{"formula": "ordered ZnIn₁.₅Al₀.₅O₄", "sg": "R3̄m", "case": "substitutional Pb impurity at the In site (PbIn), 1/6 substitution", "xc": "HSE", "calculated widest band gap in the vicinity of the Fermi level [eV]": 1.782, "calculated HOMO-LUMO energy gap ΔE_HL [eV]": 0.000}
{"formula": "kawazulite (Bi₂SeTe₂)", "observed": "band gap 0.3 eV (n-type)", "xc": "optB88-vdW", "calculated widest band gap in the vicinity of the Fermi level [eV]": 0.308, "calculated HOMO-LUMO energy gap ΔE_HL [eV]": 0.308}
{"formula": "Br₆MnNa₂Pb", "sg": "R3", "xc": "r2SCAN+rVV10", "calculated widest band gap in the vicinity of the Fermi level [eV]": 2.954, "calculated HOMO-LUMO energy gap ΔE_HL [eV]": 2.954}
{"formula": "Cl₃CrRb", "sg": "P1̄", "case": "neutral missing Cr atom (VCr) (4-fold site), 30-atom supercell", "xc": "HSE", "remark": "not the ground state; doubtful", "calculated widest band gap in the vicinity of the Fermi level [eV]": 2.238}
{"formula": "silica", "sg": "C2", "case": "substitutional C impurity at the Si site (CSi) (site 1 of 4), dopant: C, 12.5%", "observed": "undoped SiO2 (phase not stated): band gap 9.0 eV (indirect)", "xc": "HSE", "calculated widest band gap in the vicinity of the Fermi level [eV]": 7.756, "calculated HOMO-LUMO energy gap ΔE_HL [eV]": 7.756}
{"formula": "Rb2KInF6", "sg": "I4/m", "case": "Sc substituting for In, 1 in 4", "xc": "r2SCAN+rVV10", "calculated widest band gap in the vicinity of the Fermi level [eV]": 6.523, "calculated HOMO-LUMO energy gap ΔE_HL [eV]": 6.523}
{"formula": "FrRbSb₃", "sg": "Fmmm", "case": "substitutional Sn impurity at the Sb site (SnSb) (site 1 of 2), 1/18 substitution", "xc": "r²SCAN", "remark": "doubtful: the moment doesn't fit the electron count, so bands are partly filled on this k-mesh", "calculated widest band gap in the vicinity of the Fermi level [eV]": 0.375, "calculated HOMO-LUMO energy gap ΔE_HL [eV]": 0.000}
{"formula": "BaBiLi", "sg": "P4/nmm", "case": "neutral missing Ba atom (VBa), 24-atom supercell", "xc": "GGA-PBEsol", "calculated widest band gap in the vicinity of the Fermi level [eV]": 0.350, "calculated HOMO-LUMO energy gap ΔE_HL [eV]": 0.000}